formula; system; method; remark; vertical photoionisation energy for hole release from charge state +5 [eV]
A-type La₂O₃; N substitutional on O, total magnetization (μB): 0 for q = +5, 1 for q = +4; HISS; "an unsure charge correction; the host also self-traps holes; such values missed their lab check"; 3.02